With r2SCAN ΔSCF on r2SCAN+rVV10 geometries, we obtain for a Pt atom (in C2H6Pt; bonded to 2 C, and to 2 Si and 2 Ni of the surface) of reacted Pt(MeCp)Me3 (split into C2H6Pt (on Ni and Si), C6H7 (on Ni and Si) and CH3 (on Si)) on clean NiSi(010) (Pnma setting, b the shortest axis) (coverage 0.89 per nm²) (remark: not checked against measurements; the thin slab distorts; the surface is metastable, as it has a lower form; other products may be lower; less sure for a transition metal in a compound) a core-level Pt 4f7/2 binding-energy shift (relative to Pt bonded to 8 C in gaseous Pt(MeCp)Me3, after adding the adsorbate-free surface's work function) of -2.06 eV, an initial-state part of the Pt 4f7/2 shift (relative to Pt bonded to 8 C in gaseous Pt(MeCp)Me3, after adding the adsorbate-free surface's work function) of 0.55 eV and a final-state (screening) part of the Pt 4f7/2 shift (relative to Pt bonded to 8 C in gaseous Pt(MeCp)Me3, after adding the adsorbate-free surface's work function) of -2.61 eV.
With PBEsol ΔSCF on r2SCAN+rVV10 geometries, we obtain for a Pt atom (bonded to 4 C, and to As of the surface) of intact adsorbed Pt(MeCp)Me3 on GaAs(110) (clean surface) (coverage 0.74 per nm²) (remark: not checked against measurements; partly dissociated, with a bond stretched by over 18%; less sure for a transition metal in a compound) a core-level Pt 4f7/2 binding-energy shift (relative to Pt bonded to 8 C in gaseous Pt(MeCp)Me3) of -0.76 eV.